Simulation summary

When trigonal Al4 B1 Ga1 Sb6 (space group P3m1, #156) is calculated with r²SCAN, the c44 is 31.14 GPa, the polycrystalline Poisson's ratio ν (Hill average) is 0.258, the empirically predicted hardness H_V is 5.120 GPa, the aggregate compressional wave velocity V_P is 4.748 km/s, the aggregate shear-wave velocity V_S is 2.713 km/s and the Debye temperature from elastic constants is 297.0 K.

When tetragonal Mn2 Ni1 Zn3 (space group P4/mmm, #123) is calculated with MACE-MPA-0 (machine-learned potential), the c44 is 109.2 GPa, the polycrystalline Poisson's ratio ν (Hill average) is 0.295, the aggregate compressional wave velocity V_P is 4.904 km/s, the aggregate shear-wave velocity V_S is 2.645 km/s and the Debye temperature from elastic constants is 373.1 K.

We ran PET-OMat-S (machine-learned potential) on tetragonal Hf5 Se4 (space group I4/m, #87) and found that its c44 is 54.71 GPa, its polycrystalline Poisson's ratio ν (Hill average) is 0.275, its aggregate compressional wave velocity V_P is 3.806 km/s, its aggregate shear-wave velocity V_S is 2.120 km/s and its Debye temperature from elastic constants is 253.5 K.

We ran SevenNet-0+D3(BJ) (machine-learned potential) on rhombohedral Hf2 Li1 O6 Sc1 (space group R3, #146) (keeping the LiScPb2O6 lattice) and found that its c44 is 69.09 GPa, its polycrystalline Poisson's ratio ν (Hill average) is 0.211, its aggregate compressional wave velocity V_P is 5.326 km/s, its aggregate shear-wave velocity V_S is 3.223 km/s and its Debye temperature from elastic constants is 455.2 K.

We ran SevenNet-l3i5 (machine-learned potential) on tetragonal Ca2 Lu1 P3 Pt7 (space group I-4m2, #119) and found that its c44 is 32.23 GPa, its polycrystalline Poisson's ratio ν (Hill average) is 0.396, its aggregate compressional wave velocity V_P is 3.886 km/s, its aggregate shear-wave velocity V_S is 1.610 km/s and its Debye temperature from elastic constants is 208.1 K.

When trigonal C5 Nb2 Si2 Ti1 (space group P3m1, #156) is calculated with PET-OMat-S (machine-learned potential), the c44 is 23.39 GPa, the polycrystalline Poisson's ratio ν (Hill average) is 0.365, the aggregate compressional wave velocity V_P is 7.406 km/s, the aggregate shear-wave velocity V_S is 3.418 km/s and the Debye temperature from elastic constants is 492.2 K.

We ran HSE on tetragonal In1 Pd6 V1 (space group P4/mmm, #123) (remark: doubtful) and found that its c44 is 81.42 GPa, its polycrystalline Poisson's ratio ν (Hill average) is 0.351, its aggregate compressional wave velocity V_P is 4.550 km/s, its aggregate shear-wave velocity V_S is 2.179 km/s and its Debye temperature from elastic constants is 293.2 K.

We ran MACE-MPA-0 (machine-learned potential) on trigonal F6 Mn1 Zn1 (space group P312, #149) and found that its c44 is 39.17 GPa, its polycrystalline Poisson's ratio ν (Hill average) is 0.272, its aggregate compressional wave velocity V_P is 5.090 km/s, its aggregate shear-wave velocity V_S is 2.849 km/s and its Debye temperature from elastic constants is 411.3 K.

When rhombohedral C5 Mo2 Si2 W1 (space group R3m, #160) is calculated with PET-OMAD-S (machine-learned potential), the c44 is 47.23 GPa, the polycrystalline Poisson's ratio ν (Hill average) is 0.357, the aggregate compressional wave velocity V_P is 6.753 km/s, the aggregate shear-wave velocity V_S is 3.182 km/s and the Debye temperature from elastic constants is 470.2 K.

When tetragonal Nb1 S5 Ta1 (space group P4/nmm, #129) is calculated with GGA-PBEsol, the c44 is 18.09 GPa, the polycrystalline Poisson's ratio ν (Hill average) is 0.337, the aggregate compressional wave velocity V_P is 4.152 km/s, the aggregate shear-wave velocity V_S is 2.059 km/s and the Debye temperature from elastic constants is 235.2 K.

We ran SevenNet-0 (machine-learned potential) on trigonal Cd1 H6 Sr2 (space group P-3m1, #164) (keeping the Sr2MgH6 lattice) and found that its c44 is 28.91 GPa, its polycrystalline Poisson's ratio ν (Hill average) is 0.297, its aggregate compressional wave velocity V_P is 4.162 km/s, its aggregate shear-wave velocity V_S is 2.236 km/s and its Debye temperature from elastic constants is 322.7 K.

We ran SevenNet-l3i5 (machine-learned potential) on ZrTiCrC (space group P-6m2) (remark: doubtful: it relaxed to a cell whose proportions differ from the given one's by over 8%) and found that its c44 is 40.04 GPa, its polycrystalline Poisson's ratio ν (Hill average) is 0.360, its aggregate compressional wave velocity V_P is 6.104 km/s, its aggregate shear-wave velocity V_S is 2.856 km/s and its Debye temperature from elastic constants is 394.2 K.

We ran PET-OMat-S (machine-learned potential) on Pt6InSb (space group P4/mmm) and found that its c44 is 55.80 GPa, its polycrystalline Poisson's ratio ν (Hill average) is 0.386, its aggregate compressional wave velocity V_P is 3.758 km/s, its aggregate shear-wave velocity V_S is 1.618 km/s and its Debye temperature from elastic constants is 212.7 K.

We ran PET-OMat-S (machine-learned potential) on tetragonal Co4 Ni1 (space group I4/mmm, #139) and found that its c44 is 140.6 GPa, its polycrystalline Poisson's ratio ν (Hill average) is 0.261, its aggregate compressional wave velocity V_P is 5.748 km/s, its aggregate shear-wave velocity V_S is 3.268 km/s and its Debye temperature from elastic constants is 488.8 K.

When trigonal C4 Cr1 Si1 Ti2 (space group P3m1, #156) is calculated with PET-OMat-S (machine-learned potential), the c44 is 58.68 GPa, the polycrystalline Poisson's ratio ν (Hill average) is 0.329, the aggregate compressional wave velocity V_P is 8.113 km/s, the aggregate shear-wave velocity V_S is 4.093 km/s and the Debye temperature from elastic constants is 598.1 K.

We ran SevenNet-l3i5 (machine-learned potential) on hexagonal Ni15 Pt1 (space group P-6m2, #187) and found that its c44 is 60.45 GPa, its polycrystalline Poisson's ratio ν (Hill average) is 0.347, its aggregate compressional wave velocity V_P is 5.626 km/s, its aggregate shear-wave velocity V_S is 2.721 km/s and its Debye temperature from elastic constants is 407.3 K.

When cubic Nb1 Pt3 (space group Pm-3m, #221) (keeping the NbIr3 lattice) is calculated with PBEsol+D3(BJ), the c44 is 149.6 GPa, the polycrystalline Poisson's ratio ν (Hill average) is 0.351, the aggregate compressional wave velocity V_P is 5.289 km/s, the aggregate shear-wave velocity V_S is 2.537 km/s and the Debye temperature from elastic constants is 350.1 K.

When trigonal ordered Ga0.5Al0.5P0.5Sb0.5 (space group P3m1, #156) is calculated with LDA, the c44 is 30.33 GPa, the polycrystalline Poisson's ratio ν (Hill average) is 0.265, the empirically predicted hardness H_V is 5.554 GPa, the aggregate compressional wave velocity V_P is 5.152 km/s, the aggregate shear-wave velocity V_S is 2.912 km/s and the Debye temperature from elastic constants is 334.9 K.

We ran PET-MAD-S 1.6 (machine-learned potential) on tetragonal Hf1 La2 Pb3 Rh4 (space group P-4m2, #115) and found that its c44 is 7.10 GPa, its polycrystalline Poisson's ratio ν (Hill average) is 0.432, its aggregate compressional wave velocity V_P is 3.447 km/s, its aggregate shear-wave velocity V_S is 1.193 km/s and its Debye temperature from elastic constants is 142.7 K.

When trigonal As1 Ga6 N1 P4 (space group P3m1, #156) is calculated with GFN1-xTB (tight binding), the c44 is 31.09 GPa, the polycrystalline Poisson's ratio ν (Hill average) is 0.278, the empirically predicted hardness H_V is 5.377 GPa, the aggregate compressional wave velocity V_P is 5.299 km/s, the aggregate shear-wave velocity V_S is 2.939 km/s and the Debye temperature from elastic constants is 352.2 K.

We ran MACE-MPA-0 (machine-learned potential) on tetragonal Au1 Cr1 Pd6 (space group P4/mmm, #123) (remark: not the ground state) and found that its c44 is 81.39 GPa, its polycrystalline Poisson's ratio ν (Hill average) is 0.334, its aggregate compressional wave velocity V_P is 4.262 km/s, its aggregate shear-wave velocity V_S is 2.127 km/s and its Debye temperature from elastic constants is 284.4 K.

When rhombohedral Co1 Ni2 O6 Ta1 (space group R3, #146) is calculated with PET-OMat-S (machine-learned potential), the c44 is 72.11 GPa, the polycrystalline Poisson's ratio ν (Hill average) is 0.319, the aggregate compressional wave velocity V_P is 6.296 km/s, the aggregate shear-wave velocity V_S is 3.249 km/s and the Debye temperature from elastic constants is 492.4 K.

When tetragonal Li2 Mg1 S4 Sn1 (space group P-42m, #111) is calculated with PET-OMAD-S (machine-learned potential), the c44 is 21.93 GPa, the polycrystalline Poisson's ratio ν (Hill average) is 0.307, the aggregate compressional wave velocity V_P is 4.824 km/s, the aggregate shear-wave velocity V_S is 2.547 km/s and the Debye temperature from elastic constants is 303.8 K.

When tetragonal Co3 Cu6 Ni2 Rh1 (space group I4/mmm, #139) is calculated with MACE-MPA-0 (machine-learned potential), the c44 is 104.4 GPa, the polycrystalline Poisson's ratio ν (Hill average) is 0.320, the aggregate compressional wave velocity V_P is 5.227 km/s, the aggregate shear-wave velocity V_S is 2.687 km/s and the Debye temperature from elastic constants is 392.9 K.

When In6BAs7 (space group R3m) is calculated with PET-MAD-S 1.6 (machine-learned potential), the c44 is 24.62 GPa, the polycrystalline Poisson's ratio ν (Hill average) is 0.320, the empirically predicted hardness H_V is 3.598 GPa, the aggregate compressional wave velocity V_P is 4.043 km/s, the aggregate shear-wave velocity V_S is 2.080 km/s and the Debye temperature from elastic constants is 233.0 K.

When tetragonal Co4 Ta5 W1 (space group P4/mmm, #123) is calculated with MACE-MPA-0 (machine-learned potential), the c44 is 43.10 GPa, the polycrystalline Poisson's ratio ν (Hill average) is 0.393, the aggregate compressional wave velocity V_P is 4.376 km/s, the aggregate shear-wave velocity V_S is 1.837 km/s and the Debye temperature from elastic constants is 252.0 K.

When tetragonal Cu1 La1 Ni1 Si2 (space group P4/nmm, #129) is calculated with SevenNet-0 (machine-learned potential), the c44 is 45.16 GPa, the polycrystalline Poisson's ratio ν (Hill average) is 0.358, the aggregate compressional wave velocity V_P is 5.046 km/s, the aggregate shear-wave velocity V_S is 2.372 km/s and the Debye temperature from elastic constants is 311.4 K.

We ran MACE-MPA-0 (machine-learned potential) on tetragonal Cu2 O4 Sc1 (space group I4_1/a, #88) (keeping the GdCu2O4 lattice) and found that its c44 is 26.26 GPa, its polycrystalline Poisson's ratio ν (Hill average) is 0.355, its aggregate compressional wave velocity V_P is 5.163 km/s, its aggregate shear-wave velocity V_S is 2.446 km/s and its Debye temperature from elastic constants is 363.3 K.

We ran PET-MAD-S 1.6 (machine-learned potential) on trigonal Pb3 S1 Se2 (space group P-3m1, #164) and found that its c44 is 38.35 GPa, its polycrystalline Poisson's ratio ν (Hill average) is 0.295, its aggregate compressional wave velocity V_P is 3.234 km/s, its aggregate shear-wave velocity V_S is 1.743 km/s and its Debye temperature from elastic constants is 189.4 K.

When trigonal Ge2 Si1 Sn3 (space group P3m1, #156) is calculated with MACE-MPA-0 (machine-learned potential), the c44 is 13.60 GPa, the polycrystalline Poisson's ratio ν (Hill average) is 0.356, the empirically predicted hardness H_V is 2.416 GPa, the aggregate compressional wave velocity V_P is 3.745 km/s, the aggregate shear-wave velocity V_S is 1.769 km/s and the Debye temperature from elastic constants is 193.7 K.

When rhombohedral Cd5 Te7 Zn2 (space group R3m, #160) is calculated with Stillinger-Weber (force field), the c44 is 16.94 GPa, the polycrystalline Poisson's ratio ν (Hill average) is 0.310, the aggregate compressional wave velocity V_P is 3.533 km/s, the aggregate shear-wave velocity V_S is 1.853 km/s and the Debye temperature from elastic constants is 193.9 K.

When trigonal As6 Bi1 Rb3 Se12 (space group P-3, #147) is calculated with PET-OMat-S (machine-learned potential), the c44 is 5.06 GPa, the polycrystalline Poisson's ratio ν (Hill average) is 0.233, the aggregate compressional wave velocity V_P is 2.207 km/s, the aggregate shear-wave velocity V_S is 1.303 km/s and the Debye temperature from elastic constants is 133.8 K.